Calculated properties

We ran HSE on a tetragonal Ba2CaCu2O6Zn(1 0 1) slab (P4/mmm) (thickness t = 7.3 Å) and found that its density of states within about 0.2 eV of the Fermi level is 0.231 states/eV per atom.
We ran r²SCAN on a Cd atom occupying an In lattice site (Cd_In) in hexagonal InN2STi4 (P-6m2) (sublattice concentration 1/4) and found that its lattice constant a is 3.128 Å, its lattice constant c is 12.50 Å, its mean distance from the doped site to its 12 nearest neighbours is 3.064 Å and its change in volume per atom is -0.107 %.
We ran GGA-PBEsol on a neutral Au-on-Zr antisite (Au_Zr) in tetragonal Hf-Zr-Au-Ag compound HfZrAuAg (P4mm) (32-atom simulation cell, with respect to the elemental phases) and found that its formation energy is 0.7 eV.
We ran GGA-PBEsol on a neutral Li interstitial in RbLuO2 (P63/mmc) (32-atom cell, from the pure elements) and found that its formation energy is 2.3 eV.